First-principles data

Calculations on the (110) facet of Pt₂NiAg (P4/mmm) (7.7 Å thick film) with r²SCAN yield a magnetization M of 0.38 μB per atom.
With rMS-RPBEl, we obtain for Fe₂GaB₂ (Cmmm) a magnetization M of 0.59 μB per atom.
Calculations on the (110) surface of LiNbFeSn (F-43m) (8.6 Å film) with r²SCAN+rVV10 yield a magnetization M of 0.25 μB per atom.
With r²SCAN, we obtain for the (101̄0) facet of Pd₂NiAu (R3̄m) (7.9 Å thick film) a magnetization M of 0.38 μB per atom.
With GGA-PBEsol, we obtain for a free-standing 2D crystal of VPdTe₄ (Cm) (1-layer-thick film) a magnetization M of 0.00 μB per atom.
With BLYP, we obtain for TaCrMo4C4 (P2/m) a magnetization M of 0.12 μB per atom.
With HISS, we obtain for HoH₂O₂Cl (P2₁/m) a magnetization M of 0.67 μB per atom.
With GGA-PBEsol, we obtain for a film, in (100) orientation, of ScFeSi (≈10-Å-thick layer with the outermost Fe substituted by Mn, indices in the ordered crystal's lattice basis) a magnetization M of 0.46 μB per atom.